{"compound": "wurtzite AlN", "space_group": "P63mc", "system": "Hf on Al's site next to Ti on Al's site, charge -1, spin 3/2, about C1 symmetry, nucleus: N with 4 Al at 1.87 to 1.92 Å, 3.53 Å from the atom with the most spin", "method": "PBEsol on HSE06 geometries", "remark": "the ground state is unsure", "isotropic part of the nitrogen-14 hyperfine tensor [MHz]": 5.50, "¹⁴N anisotropic hyperfine constant b (A∥ = a + 2b) [MHz]": 0.44, "C_Q(¹⁴N) [MHz]": -0.19, "Voronoi atomic spin population ρ [electrons]": 0.044}
{"compound": "wurtzite gallium(III) nitride", "system": "calcium replacing gallium, charge 0, spin 1/2, about Cs symmetry, nucleus: N with 4 Ga at 1.93 to 1.96 Å, 2.89 Å from the atom with the most spin, mean of 2 alike", "method": "HSE06", "isotropic part of the nitrogen-14 hyperfine tensor [MHz]": 3.99, "¹⁴N anisotropic hyperfine constant b (A∥ = a + 2b) [MHz]": 3.36, "C_Q(¹⁴N) [MHz]": 0.26, "EFG asymmetry parameter η": 0.41, "Voronoi atomic spin population ρ [electrons]": 0.059, "PAW-sphere s spin population of the atom [electrons]": 0.002}
{"compound": "h-boron nitride", "space_group": "No. 194", "system": "silicon replacing boron paired with silicon replacing boron, at the measured lattice, charge +1, spin 1/2, about C1 symmetry, nucleus: N with 1 B at 1.43 Å and 2 Si at 1.65 to 1.71 Å, 1.71 Å from the atom with the most spin", "method": "HSE06", "isotropic part of the nitrogen-14 hyperfine tensor [MHz]": 20.2, "¹⁴N anisotropic hyperfine constant b (A∥ = a + 2b) [MHz]": 4.03, "C_Q(¹⁴N) [MHz]": -1.82, "EFG asymmetry parameter η": 0.22, "Voronoi atomic spin population ρ [electrons]": 0.077, "PAW-sphere s spin population of the atom [electrons]": 0.007}